Compound  Theory  Length of the newly formed Pt–N bond in the first product [Å]  Mayer's bond order for the new platinum-nitrogen bond in the first-listed product  Hirshfeld stockholder charge on the first product's platinum atom [e]  Interatomic distance R(H-C) of the newly created bond in the second product [Å]  Second-product Mayer bond order for the newly created H–C bond
gas-phase protolysis Pt(MeCp)(CH3)3 + (CH3)3CNH2 → Pt((CH3)3CNH)(MeCp)(CH3)2 + CH4  ωB97X-D3(BJ)  2.03  0.80  0.53  1.10  1.00